Computed values

Dy3CdO2(BH4)2Br4F (0001) (space group P3, no. 143), against: GaAs by band alignment (HSE06, as a correction to r2SCAN+rVV10) (remark: 4f levels left out) → barrier for electrons from GaAs by HSE06 at the most stable face 0.58 eV, barrier for holes from GaAs by HSE06 at the most stable face 2.65 eV, limiting barrier from GaAs by HSE06 0.58 eV
gallium trichloride (20-1) (space group C2/m, no. 12), against: GaAs by band alignment (HSE06, as a correction to r2SCAN+rVV10) (remark: about 0.4 eV more on a face of like energy) → barrier for electrons from GaAs by HSE06 at the most stable face 0.31 eV, limiting barrier from GaAs by HSE06 0.31 eV